| formula | space group | case | functional | remark | result | expt. |
|---|---|---|---|---|---|---|
| O3SnZr | No. 221 | started as Pmmm | r²SCANh | - | computed band gap 2.7 eV | - |
| wurtzite MgO | P63mc | - | GW (G0W0 from LDA) | - | computed band gap 5.8 eV | MgO (Fm-3m): band gap 7.83 eV |
| O2RuS2Sr2 | No. 44 | - | PBE | - | density of states within about 0.2 eV of the Fermi level 0.452 states/eV per atom | - |
| Al2As3Ga | No. 156 | - | PBEsol | - | density 4.218 g/cm³; mean distance to the nearest neighbour 2.457 Å; lattice constant a 4.014 Å; lattice constant c 9.829 Å; mean distance from the As site to its 4 nearest neighbours 2.458 Å | - |
| gamma-InSe | R3m | - | HSE06@PBE | - | computed band gap 0.8 eV | band gap 1.32 eV (rhombohedral, indirect) |
| PbSSeZn | No. 123 | at 2 GPa | SevenNet-l3i5 (machine-learned potential) | - | volume 23 Å³/atom | - |
| Ba2O9SrTi3 | No. 25 | +1% uniaxial strain along [100], other dimensions held | r2SCAN | - | computed band gap 2.2 eV | - |
| BrCsI2Sn perovskite | No. 123 | +1.5% biaxial strain in the (001) plane | rev-vdW-DF2 | - | volume 48 Å³/atom | - |
| Cs2AuCuO2 | C2/m | - | PBEsol | - | hole mass (harmonic mean over directions) 0.541 m_e; shear modulus (Hill average) 6.15 GPa; Young's modulus (Hill average) 16.71 GPa; Poisson's ratio (Hill average) 0.358; longitudinal speed of sound in a polycrystal 2.222 km/s | - |
| Fe2SeTe | P4mm | -3.6% biaxial strain in the (001) plane | rev-vdW-DF2 | - | lattice constant a 3.436 Å; lattice constant c 6.342 Å; density 7.059 g/cm³; mean distance to the nearest neighbour 2.428 Å; shortest distance from Fe to its first shell of neighbours 2.382 Å; longest distance from Fe to its first shell of neighbours 2.567 Å | - |
| HfO6Sr2Ti | No. 124 | - | PBEsol | doubtful | hole mass (harmonic mean over directions) 2.130 m_e | - |
| HfO8Ti3 | No. 12 | +3.6% shear strain between [001] and [010] | GLLB-SC | - | computed band gap 4.0 eV | - |
| CN3Ti4 | No. 166 | - | PET-OMAD-S (machine-learned potential) | - | volume 9 Å³/atom | - |
| YLuSi2O7 | C2 | - | HSE06@PBE | - | computed band gap 6.5 eV | - |
| BaHf2O6Sr | No. 225 | - | PBEsol | without LO-TO splitting | top optical phonon 841 cm-1 | - |
| cubic perovskite MoO3Pb | - | - | PBE | - | volume 13 Å³/atom | - |
| NiAs-type MnTe | - | no spin | PBEsol | - | density of states within about 0.4 eV of the Fermi level 1.135 states/eV per atom; energy relative to the ferromagnetic start 138.3 meV per Mn atom | - |
| Ba2CaMoO6 | No. 225 | -1.5% biaxial strain in the (001) plane | PBE | - | mean electron mass 0.87 m_e | - |
| N2SiZn | No. 156 | -0.75% biaxial strain in the (0001) plane | PET-OMat-S (machine-learned potential) | without LO-TO splitting | top optical phonon 982 cm-1 | - |
| B1 CSn | - | - | PBEsol | without LO-TO splitting | top optical phonon 261 cm-1 | - |
| L12 Ir3Pa | - | +2.4% biaxial strain in the (001) plane, other dimensions held | PBEsol | without LO-TO splitting | top optical phonon 154 cm-1 | - |
| PdSi2V | No. 26 | - | RPBE | doubtful: it includes the strain energy of another functional's geometry | energy of formation -0.3 eV/atom | - |
| KAlRu2O6 | Imm2 | -1% biaxial strain in the (001) plane | r²SCAN+rVV10 | doubtful: the average over energy may be far from the value at the Fermi level itself, and can even change the other way | density of states within about 0.2 eV of the Fermi level 0.580 states/eV per atom | - |
| O8Si3Sn | No. 5 | - | rigid-ion Morse (force field) | - | volume 15 Å³/atom | - |